YTiRuSi2 in I-4m2 / r²SCAN / Si–Si nearest-neighbor distance 2.41 Å / shortest Ru–Si distance 2.49 Å / shortest Ti–Si distance 2.49 Å / shortest Y–Si distance 3.06 Å
C16H12N6Pd in P21/c / r2SCAN+rVV10 / density-of-states mass of conduction electrons 2.7 m0 / effective DOS N_c (T = 300 K) 1.1e+20 cm⁻³ / E_CB2 − E_CB1 0.00 eV / m_h 20 m0 / hole DOS effective mass 15 m0 / N_v at 300 K 1.4e+21 cm⁻³
VFeRuPt in Pmmm / r²SCAN / formation enthalpy -0.34 eV atom⁻¹
TaMnB in P6̄2m / r²SCAN / n(Ta 5d) per atom summed over filled states 3.9 / band center ε_5d − E_F of occupied Ta states -3.04 eV / n(Mn 3d) per atom summed over filled states 5.9 / band center ε_3d − E_F of occupied Mn states -1.75 eV / n(B 2p) per atom summed over filled states 2.7 / band center ε_2p − E_F of occupied B states -3.52 eV
Ti₄Mo₃Ni in Pmmm / r²SCAN / Ti 3d partial density of states at the Fermi level per eV per Ti atom 0.91 / Mo 4d partial density of states at the Fermi level per eV per Mo atom 1.12 / Ni 3d partial density of states at the Fermi level per eV per Ni atom 0.37
antiperovskite Nd3InN in Pm-3m / r²SCAN / Nd 5d partial density of states at the Fermi level per eV per Nd atom 0.56 / In 5s partial density of states at the Fermi level per eV per In atom 0.00 / In 5p partial density of states at the Fermi level per eV per In atom 0.013 / N 2p partial density of states at the Fermi level per eV per N atom 0.044
PdRuTe₄ in P2₁/c / r²SCAN / volume-specific absorption cross-section σ_abs/V of a small sphere in H₂O (400–700 nm) 12 μm²/μm³ / volume-specific absorption cross-section σ_abs/V of a small sphere in H₂O (700–1350 nm) 4.6 μm²/μm³
Rb₃Na₂PuF₉ in P3̄m1 / r2SCAN+U / formation enthalpy -3.27 eV atom⁻¹
Ca3CuAg2 in Pnma / r²SCAN / mean atoms-in-molecules (AIM) basin volume for Ca 16.6 Å^3 / mean atoms-in-molecules (AIM) basin volume for Cu 25.0 Å^3 / mean atoms-in-molecules (AIM) basin volume for Ag 40.8 Å^3
MnAlPa₂O₈ in C2/m / HSE / theoretical bandgap 3.34 eV
Ca₃MnI₈ in R3̄m / r2SCAN+U+rVV10 / volume 38.9 Å³ per atom
MgAtBr in C2/m / r2SCAN+rVV10 / volume 32.2 Å³ per atom